Computed values

the gas-phase dissociative ionization e⁻ + InCl2(iPr-amd) → InCl2⁺ + iPr-amd + 2 e⁻ (iPr-amd: N,N'-diisopropylacetamidinato) was studied in ωB97M-V//ωB97X-D3(BJ) (remark: not checked against measurements), where its thermodynamic threshold energy at 0 K equals 11.78 eV.
layered hexagonal AlN co-doped with 8.33 cat% Mg and 8.33 cat% Si, held flat (on a wurtzite-phase (0001) template at 0% epitaxial strain, single quasirandom Al<sub>40</sub>Mg<sub>4</sub>Si<sub>4</sub>N<sub>48</sub> supercell) was studied in DFT-LDA (remark: not checked against measurements), where its lattice parameter a equals 3.094 Å and its unit-cell edge c equals 4.355 Å.
Within binary-encounter-Bethe (BEB) theory on G0W0 levels//ωB97X-D3(BJ), gaseous BH(NEtMe) (name: (ethylmethylamido)hydridoboron) (remark: not checked against measurements) is found to have an electron energy at the peak of the ionisation cross section of 72 eV.
Within ωB97X-D3(BJ), the reactant complex of the gas-phase protolysis MgCp2 + CH3OH → Mg(CH3O)Cp + CpH (spin singlet) is found to have a Mg–C separation for the bond that undergoes scission in the reaction of 2.30 Å, a Mayer bond index of the Mg-C bond that the reaction cleaves of 0.99, a H–O separation for the bond that undergoes scission in the reaction of 0.99 Å, a Mayer bond index of the H-O bond that the reaction cleaves of 0.84, a separation of the magnesium and oxygen atoms between which the reaction forms a bond of 2.03 Å and a Mayer bond order of the Mg–O bond formed in the reaction of 0.35.
an N vacancy plus H close to the interface between SiO<sub>2</sub> and a polar face of GaN (depth 5.9 Å in the GaN, N-polar (000-1) face against SiO<sub>2</sub>, interface 2) was studied in HSE06 hybrid DFT (remark: one site in one model; shallow levels aren't counted; the passivant doesn't stay bonded at the defect; its depth differs with its charge), where its stable charge state at the VBM of GaN equals 4 e and its equilibrium charge state with E<sub>F</sub> at the conduction band edge of GaN equals 0.00 e.
A pair made of As on the Ga site and Ga-site Zn in GaAs (charge state -1) was studied in r2SCAN meta-GGA (remark: such values missed their lab check; one k-point can split like atoms by about 0.3 eV), where its As 3d initial-state CLS (binding-energy scale, perfect-crystal reference) of one atom at a distance of 1.4 Å from the defect centre equals -0.17 eV, its As 3d initial-state CLS (binding-energy scale, perfect-crystal reference) of one atom at a distance of 2.0 Å from the defect centre equals 0.64 eV, its As 3d BE(defective) − BE(pristine), initial state only, 2-atom mean for the lower-valued of 2 kinds of site at 3.2 Å from the defect centre equals -0.51 eV, its mean As 3d BE shift vs. defect-free bulk in the initial-state approximation (2 atoms 3.2 Å from the defect centre, higher-valued of 2 groups at this distance) equals -0.20 eV, its As 3d initial-state CLS (binding-energy scale, perfect-crystal reference) of one atom at a distance of 4.3 Å from the defect centre equals -0.49 eV and its As 3d initial-state CLS (binding-energy scale, perfect-crystal reference) of one atom at a distance of 4.4 Å from the defect centre equals -0.15 eV.
Within r²SCAN+rVV10, a Si dangling bond (backed by three Si, a centre of the Pb family) near the interface of SiO<sub>2</sub> on strained Si<sub>0.75</sub>Ge<sub>0.25</sub>(110), lattice-matched in-plane to Si (0.9 Å into the Si0.75Ge0.25 from interface 1, total charge 0, reaction: Si• + H2S → Si-SH + H) (remark: one path at one site in one model; the bonds that change differ from those named; the released atom ends up bonded, not free; not checked against measurements) is found to have an E<sub>TS</sub> relative to neutral DB + H<sub>2</sub>S(g) of 0.57 eV.
Within r²SCAN-D4/SMD//B3LYP-D4, the aqueous-phase reaction in which the HO<sub>2</sub>⁻ anion oxidizes the Si-H bond of a SiH(SiH<sub>3</sub>)<sub>2</sub>-H cluster used to model silicon (6 extra explicit H2O, [etchant] = 1 M, multistep oxidation pathway) (remark: this method missed its lab check) is found to have a Δ‡G at 25 °C (greatest increase from the reactants or any preceding local minimum) of 46.8 kJ mol⁻¹ and a log10(k<sub>Eyring</sub>/s⁻¹) per bond at 25 °C with 1 mol/L etchant of 4.6.
the aqueous-phase ligand substitution step [Sn(H<sub>2</sub>O)<sub>5</sub>]²⁺ + NH<sub>2</sub>OH ⇄ [Sn(NH<sub>2</sub>OH)(H<sub>2</sub>O)<sub>4</sub>]²⁺ + H<sub>2</sub>O (ligand, in any protonation state: hydroxylamine) was studied in PBE0-D3(BJ)/SMD//B3LYP-D4 with no outer waters (remark: the same calculation in ωB97M-V/SMD missed its lab check; the method's mean absolute error on like measurements is 10.0 log units), where its log stability constant (log₁₀ K) at 25 °C equals 5.2.
Within DFT (PBEsol), TiO<sub>2</sub>:Mg (rutile, 1 Mg_Ti + 1 V_O in 8 f.u.) (lowest-energy configuration found, (101) film coherently strained to RuO<sub>2</sub>, space group P1) (remark: not checked against measurements; for one orientation of the dopants; the film keeps a shear from its dopants' order) is found to have an in-plane misfit strain from the basal lattice constant (tensile positive) of -3.11 % and an in-plane misfit strain from the c lattice constant (tensile positive) of 4.05 %.
Within PBEsol at r²SCAN's lattice, a pair made of O-site N and an In vacancy in monoclinic InGaZnO<sub>4</sub> (P2/m, #10) (Ga and Zn ordered in rows, charge +1, C1 symmetry, local vibrational mode: the highest of 3 found about its light atoms) (remark: its lab check passed, but had no case like this; the defect has a further local mode, which wasn't calculated) is found to have a harmonic vibrational frequency of 991 cm^-1.
Within rev-vdW-DF2, surface decomposition of CH<sub>2</sub>CHNH<sub>2</sub>* to CHCHNH<sub>2</sub>* + H* on the Al termination of NiAl(100) (remark: not checked against measurements) is found to have a reaction energy with each species adsorbed separately of -0.22 eV.
Within LAK on r²SCAN geometries, a Ga atom (bonded to 5 O at 1.86 to 2.34 Å) in a-InGaO (In:Ga = 1:2) (pristine, quenched model 6) (remark: such values missed their lab check; a learned potential made the glass) is found to have a NQCC C_Q for Ga-71 of -11.7 MHz.
Within r²SCAN on HSE06 geometries, a pair made of O-site C and an O vacancy in monoclinic Ga<sub>2</sub>O<sub>3</sub> (charge -1, spin 1/2, on the O site with 3 Ga at a mean 1.91 Å and the O site with 4 Ga at a mean 2.01 Å, about Cs symmetry, nucleus: O with 3 Ga at 1.83 to 1.95 Å, 3.53 Å from the atom with the most spin, mean of 2 alike) (remark: this charge is never the stable one) is found to have a ¹⁷O quadrupole coupling constant of 5.81 MHz and a spin-up minus spin-down electron count in the atom's Voronoi cell of 0.012 electrons.
Within r²SCAN ΔSCF on r²SCAN+rVV10 geometries, a Cl atom (bonded to Si) of intact adsorbed Si(nPr)Cl3 on clean W(110) (at a coverage of 0.88/nm²) (remark: not checked against measurements; at best metastable, as a reacted form is lower; a charge-transfer final state, so the main line may lie higher) is found to have a core-level Cl 2p3/2 binding-energy shift (relative to Cl bonded to Si in gaseous Si(nPr)Cl3, after adding the adsorbate-free surface's work function) of -0.51 eV and a final-state (screening) part of the Cl 2p3/2 shift (relative to Cl bonded to Si in gaseous Si(nPr)Cl3, after adding the adsorbate-free surface's work function) of -1.78 eV.
Within r2SCAN meta-GGA, Ca interstitial migration in zinc-blende BAs (path: the lowest for long-range travel, charge +2) (remark: not checked against measurements) is found to have a barrier height for migration of 2.31 eV, a pressure derivative of the migration barrier, dE_m/dP of 3.1 Å^3, a rate of change of the diffusion barrier with equibiaxial tensile strain in the (001) plane of -42 meV/%, a lowest (signed) strain coefficient of the migration energy among orientations, under uniaxial tension along [110] of -120 meV/% and a maximum strain derivative of the migration barrier over orientations, uniaxial stress along [110] (tensile strain positive) of 79 meV/%.
Within CCSD(T)//ωB97X-D3(BJ), the gas-phase dissociative ionization e⁻ + BF<sub>3</sub>(py) → BF<sub>2</sub>(py) + F⁺ + 2 e⁻ (py: pyridine) (remark: not checked against measurements) is found to have a thermodynamic threshold energy at 0 K of 23.16 eV.
Within DLPNO-CCSD(T)/CBS//B3LYP-D4 plus ωB97M-V/SMD solvation, aqueous F⁻-induced Si–Si bond cleavage in SiH<sub>3</sub>–SiH<sub>3</sub>, a cluster model for silicon (with 4 extra explicit water molecules and 1 M etchant, via an associative route) (remark: this method missed its lab check; no saddle was found, so a constrained structure stands in for it) is found to have a ΔG<sub>TS2</sub> (Si-Si breaking, T = 25 °C, relative to the free reactants) of 85.8 kJ mol⁻¹ and a ΔG(isolated reactants → TS3) at 25 °C with the Si-O bond forming in TS3 of 89.7 kJ mol⁻¹.
Within HSE06 ΔSCF on r²SCAN+rVV10 geometries, a C atom (in C6H18HfN3; bonded to 3 H and N; one of 6 alike) of the adsorbed product of the step O-H* + Hf(NMe2)4 → O-Hf(NMe2)3* + HNMe2 on OH/H-terminated Ge(100)-(2×1) (one of each per dimer, all OH on the same side of the dimer row) (at a coverage of 0.78/nm²) (remark: not checked against measurements; the product may have lower forms) is found to have a C 1s core-level shift (CLS) vs. C bonded to 3 H and N in gas-phase TDMAH, averaged over 8 such atoms of -0.65 eV.
A Zn atom (bonded to 4 O; 3.76 Å from the defect) at an O vacancy holding one H (charge +1; as H on metal; the missing O was bonded to 1 In and 3 Zn; nearest metals Zn at 1.9 Å, Zn at 2.3 Å, Zn at 2.5 Å, In at 2.8 Å and Zn at 3.8 Å) in amorphous In-Ga-Zn oxide (In:Ga:Zn = 2:1:2) was studied in r2SCAN meta-GGA (remark: such values missed their lab check; a learned potential made the glass; the sign means little, as η is near 1), where its nuclear quadrupole coupling constant C_Q of ⁶⁷Zn equals 21.5 MHz and its EFG asymmetry parameter η equals 0.91.
Within DFT (PBEsol), a 3-atom In cluster on bare β-Mo2N(001) (unreacted with the surface) (remark: the same calculation in r2SCAN+rVV10 missed its lab check) is found to have an E(heaped or upright) − E(flat-lying) of 0.75 eV.
The band of the O-H stretch of weakly hydrogen-bonded OH bonded to Si (the higher in wavenumber of 2 such; 2 modes per cell) at the reacting site before the step O-H* + BCl3 → O-BCl2* + HCl on OH-terminated α-cristobalite SiO<sub>2</sub>(101) with 4.9 single Si-OH groups per nm² (simulation cell of 1.6 nm²) was studied in DFT (PBEsol) (remark: not checked against measurements; rough, from few k-points), where its infrared intensity per cell, sum of the two in-plane polarizations equals 790 km/mol.
Mo-site Be in 2H-MoTe<sub>2</sub> was studied in r²SCAN+rVV10 with HSE06 band edges (remark: not converged with the cell's size; a charge may not be stable; such peaks were too low in GaN), where its peak photon energy emitted if hole capture by the -1 charge state is radiative equals 0.50 eV.
gaseous Ge(NHMe)4 (name: tetrakis(methylamino)germane) was studied in binary-encounter-Bethe (BEB) theory on G0W0 levels//ωB97X-D3(BJ) (remark: this method missed its lab check), where its σ<sub>max</sub> (total electron-impact ionization) equals 26.7 Å².